Calculated properties

Task: estimate the r2SCAN+rVV10 result for t-phase (P42/nmc) Hf0.5Zr0.5O2 with La and Ti dopants on 12.5% and 6.25% of the cation sites and compensating vacancies on 3.12% of the O sublattice (zero stress, one Hf13Zr13La4Ti2O62 special quasirandom structure (SQS)) (remark: the tetragonal cell is distorted, and is tetragonal only on average).
Answer: mean Bader charge on La atoms 2.16 e